SnInAg$_{5}$ [No. 123], gallium dopant on a tin site (Ga$_{\mathrm{Sn}}$), substitution level 1/4 by PET-OMat-S (machine-learned potential) → energy of substitution 0.06 eV
AlCo$_{8}$TaTi$_{2}$ [No. 25], vanadium dopant on a titanium site (next to 2 Al, 12 Co and 2 Ti), substitution level 1/4 by MACE-MPA-0 (machine-learned potential) → energy of substitution 1.01 eV
ZrCo$_{2}$Si$_{2}$ [No. 139], gallium dopant on a zirconium site (Ga$_{\mathrm{Zr}}$), substitution level 1/5 by DFT (r2SCAN) → energy of substitution 4.33 eV
AlInZnZr [No. 47], lead dopant on an indium site (Pb$_{\mathrm{In}}$), substitution level 1/8 by MACE-MPA-0 (machine-learned potential) → energy of substitution 0.80 eV
Bi$_{2}$SnPd$_{6}$ [No. 8], aluminum dopant on a tin site (Al$_{\mathrm{Sn}}$), substitution level 1/4 by optB88-vdW (remark: doubtful: it includes the strain energy of another functional's geometry) → energy of substitution -1.01 eV
In$_{2}$RuHf$_{6}$ [No. 189], zinc dopant on an indium site (Zn$_{\mathrm{In}}$), substitution level 1/6 by BEEF-vdW → energy of substitution 0.20 eV
beta1-AlCu$_{3}$, magnesium dopant on an aluminum site (Mg$_{\mathrm{Al}}$), substitution level 1/8 by PET-MAD-S 1.6 (machine-learned potential) → energy of substitution 0.64 eV
Al$_{3}$MnSc$_{3}$Si$_{2}$ [No. 157], germanium dopant on a silicon site (Ge$_{\mathrm{Si}}$), substitution level 1/6 by optB88-vdW (remark: not the ground state; doubtful: it includes the strain energy of another functional's geometry) → energy of substitution -0.11 eV
Nb$_{4}$Ba$_{3}$KO$_{12}$ [No. 123], chlorine dopant on an oxygen site (Cl$_{\mathrm{O}}$) (site 3 of 3), substitution level 1/24 by SevenNet-0 (machine-learned potential) → energy of substitution 3.51 eV
ZnCu$_{2}$SiS$_{4}$ [No. 31], iodine dopant on a sulfur site (I$_{\mathrm{S}}$) (site 2 of 3), substitution level 1/16 by DFT (PBEsol) → energy of substitution 2.63 eV
AuAgSr$_{2}$O$_{4}$ [No. 12], calcium dopant on a strontium site (Ca$_{\mathrm{Sr}}$), substitution level 1/6 by DFT (r2SCAN) → energy of substitution -0.15 eV
CuTi$_{2}$H$_{2}$ [No. 139], nickel dopant on a copper site (Ni$_{\mathrm{Cu}}$), substitution level 1/5 by optPBE-vdW (remark: doubtful: it relaxed to a cell whose proportions differ from the given one's by over 8%) → energy of substitution -0.46 eV